DFT results

With r²SCAN+rVV10, we obtain for the 151Eu Mössbauer resonance in Eu3PbN (Pm-3m) a Eu isomer shift δ (vs. EuF3) of -6.0 mm/s, a quadrupolar coupling constant at the Eu nucleus of -35.73 mm/s, an EFG Vzz (Eu) of -28.4 ×10²¹ V/m² and a ηQ(Eu) of 0.00.